DFT results

HSE06+BSE predicts that ordered Si0.5Ge0.5O2 in P1 ((100) in-plane biaxial strain of +1%) has a lowest direct exciton binding energy of 1.219 eV, a photon energy of the first optically allowed exciton resonance of 5.357 eV and a refractive index n at 589 nm with electron-hole interaction of 1.699.

G0W0+BSE predicts that CsH2I in Pmmn ((001) in-plane biaxial strain of +2.4%) has a lowest direct exciton binding energy of 1.223 eV, a photon energy of the first optically allowed exciton resonance of 5.298 eV and a refractive index n at 589 nm with electron-hole interaction of 1.776.